Computed values

Formula	Case	Theory	Remark	Lower-bound log₁₀ uptake-rate ratio, oxidised Co/SiO$_{2}$, at 150 °C	Lower-bound log₁₀ uptake-rate ratio, oxidised Co/SiO$_{2}$, at 250 °C	Lower-bound log₁₀ uptake-rate ratio, oxidised Co/SiO$_{2}$, at 350 °C	Upper limit of log10 of the uptake rate on oxidized Co over that on SiO$_{2}$ at 150 °C	Upper limit of log10 of the uptake rate on oxidized Co over that on SiO$_{2}$ at 250 °C	Upper limit of log10 of the uptake rate on oxidized Co over that on SiO$_{2}$ at 350 °C
wurtzite CoO(0001) with 5.7 bridging OH per nm² (a model of cobalt's native oxide) versus amorphous SiO2 with 4.1 OH per nm²	initial uptake of HfCl4 after the inhibitor butanethiol (100 Pa; a full layer wherever it stays), precursor at 10 Pa	transition-state theory on HSE06-D3(BJ)//r²SCAN+rVV10 (no better than guessing on published processes)	r2SCAN+rVV10 missed its lab check on sticking probabilities; first steps on ideal surfaces, not a film's selectivity; one patch of a glass that a learned potential made; the limits are for a further step that takes 1 s or no time; the slab has a lower form; this approach missed its lab check on selectivity; uptake on oxidised Co may be too low	-37.9	-31.6	-27.3	-34.2	-28.6	-24.7